compound & space group & theory & result \\
\hline
CuTaO3F & P-1, triclinic & r2SCAN meta-GGA & effective mass of electrons at an angle of 7° to the crystallographic c axis 7.8 m_e; m_e* (7° from a*) 14 m_e \\
Rb2TlInCl4 & P2/m, monoclinic & r2SCAN+rVV10 & m_e*[010] 0.46 m_e; electron effective mass along [001] 0.46 m_e; effective electron mass along a* 0.64 m_e \\
C26H16F8P2 & P-1, triclinic & r2SCAN+rVV10 & electron effective mass along [1−10] 3.6 m_e; electron effective mass at 13° from [110] 9.1 m_e; electron effective mass perpendicular to the ab plane 15 m_e \\
Ba11InAs9 & Iba2 & r2SCAN+rVV10 & electron effective mass along [001] 1.4 m_e; m_e*[010] 1.5 m_e; electron effective mass along [100] 7.6 m_e \\
LiSm2IrO6 & P21/c, monoclinic & r2SCAN meta-GGA & electron effective mass at 11° from the normal to the ab plane 2.6 m_e; effective mass of electrons at an angle of 11° to the crystallographic a axis 7.6 m_e; m_e*[010] 15 m_e \\
CaMgSnF6 & P312, trigonal & r2SCAN meta-GGA & m_n* parallel to the (001) plane 0.97 m_e; electron effective mass along [001] 0.70 m_e \\
CsPHSe3 & C2/m & r2SCAN+rVV10 & m_e*[010] 0.29 m_e; effective mass of electrons at an angle of 4° to the crystallographic a axis 0.33 m_e; electron effective mass at 4° from the normal to the ab plane 6.7 m_e \\
Bi2O3 & Fdd2 & r2SCAN meta-GGA & electron effective mass along [100] 0.90 m_e; m_e*[010] 0.95 m_e; electron effective mass along [001] 1.6 m_e \\
NaC2N3 & P21/c & r2SCAN meta-GGA & electron effective mass along [100] 3.0 m_e \\
β-dimagnesium diphosphate & - & r2SCAN meta-GGA & electron effective mass along [100] 0.46 m_e; m_e*[010] 0.47 m_e; electron effective mass perpendicular to the ab plane 0.51 m_e \\
NaScMo2O8 & P-3m1, trigonal & r2SCAN meta-GGA & m_n* parallel to the (001) plane 1.1 m_e; electron effective mass along [001] 17 m_e \\
V3O4F2 & P-1, triclinic & r2SCAN+U & effective mass of electrons at an angle of 8° to the crystallographic c axis 1.5 m_e; electron effective mass at 15° from [1−10] 4.4 m_e; electron effective mass at 22° from [110] 7.0 m_e \\